First-principles data

Cu2AlGaSe2Te2 (C2) was studied in SCAN (remark: doubtful: it includes the strain energy of another functional's geometry), where its excess enthalpy over a mechanical mixture of I212121 CuAlSeTe and I212121 CuGaSeTe equals 4.821 meV/atom.

Within DFT (PBEsol), Y₃NiZn₂ (P2/m) is found to have a mean density of states in a window of roughly ±0.4 eV centred on EF of 0.683 states/eV per atom, a GH of 35.57 GPa, a VRH-averaged elastic modulus E of 92.09 GPa, a Poisson's ratio (Voigt–Reuss–Hill average) of 0.294, an aggregate compressional wave velocity VP of 4.462 km s⁻¹ and a transverse acoustic velocity vT in polycrystalline form of 2.408 km s⁻¹.

Se substituting for O in scheelite-type LuVO4 (I41/a) (6.25% Se) was studied in hybrid DFT (HSE06), where its a-axis length equals 5.080 Å, its c equals 11.31 Å, its average distance from the dopant site to its nearest neighbor equals 2.252 Å and its per-atom volume change ΔV/V0 equals 6.848 %.

The (010) surface of La3FeAu (C2/m) (5.7 Å film) was studied in WC, where its work function equals 1.9 eV.

Within hybrid DFT (HSE06), Zr-site Rh in AlB2-type zirconium boride (sublattice concentration 1/8) is found to have a substitutional energy of 4.5 eV.

Within PET-OMat-S (machine-learned potential), Pt₄NiAlCo₄ (Cmmm) is found to have an elastic Debye temperature θD of 360.0 K.

Within DFT (r2SCAN), the (100) face of LaZn₃Si (I4mm) (4.2 Å thick film) is found to have a mean nearest-neighbour (NN) spacing of 2.587 Å, a slab thickness d between the centres of the outermost atoms of 2.551 Å and a smallest interatomic separation of 2.443 Å.

Ba-site Y in cubic perovskite BaNbO₃ (Pm3̄m) (sublattice concentration 1/8) was studied in DFT (r2SCAN), where its a-axis length equals 4.097 Å and its per-atom volume change ΔV/V0 equals -0.245 %.

Within HSEsol, a neutral Sc vacancy defect in ScCoH₃ (Cmcm) (periodic cell with 40 atoms) is found to have a mean density of states in a window of roughly ±0.4 eV centred on EF of 0.107 states/eV per atom.

In experiments on Te (hexagonal, P3121), the electron affinity is 4.44 eV. Within HSEsol, the (0001) surface of trigonal Te (P3121) (11.9 Å film) is found to have a conduction band minimum below the vacuum level of 5.1 eV.

Within PET-OMat-S (machine-learned potential), a neutral Fe vacancy in FeCoAl2 (P4/mmm) (under +2.25% of biaxial strain in the (001) plane, 32-atom cell, from the pure elements) is found to have a formation energy of 1.1 eV.

Vanadium-site Cr (site 2 of 3) in V₅Mn₆Ga (C2/m) (sublattice concentration 1/10) was studied in MACE-MPA-0 (machine-learned potential), where its substitutional energy equals 0.7 eV.

MnRh2Al (Fm-3m) was studied in DFT (r2SCAN), where its mean density of states in a window of roughly ±0.2 eV centred on EF equals 0.588 states/eV per atom, its mean Fermi speed equals 3.131 10⁵ m/s, its electron spin polarization in an energy window around EF equals 61.57 % and its maximum atom-resolved spin moment equals 3.836 μ_B.

A (110) film of MnRhTe (about 11 Å thick (on the ordered crystal's own axes), with Cd for the outermost Mn) was studied in vdW-DF2, where its net magnetic moment μ equals 0.7 μB per atom.

Within DFT (r2SCAN), In-site Tl in MnPd₆In (P4/mmm) (sublattice concentration 1/4) is found to have a mean density of states in a window of roughly ±0.4 eV centred on EF of 0.741 states/eV per atom, an electron spin polarization in an energy window around EF of -7.92 %, a total magnetic moment per cell of 18.96 μ_B and a maximum atom-resolved spin moment of 4.234 μ_B.

Within hybrid DFT (HSE06), RhAgAuZn₃ (I4/mmm) is found to have a mean density of states in a window of roughly ±0.4 eV centred on EF of 0.207 states/eV per atom, a GH of 45.92 GPa, a VRH-averaged elastic modulus E of 122.2 GPa, a highest zone-center phonon frequency of the computed cell of 240.2 cm^-1, a Poisson's ratio (Voigt–Reuss–Hill average) of 0.331 and an aggregate compressional wave velocity VP of 4.048 km s⁻¹.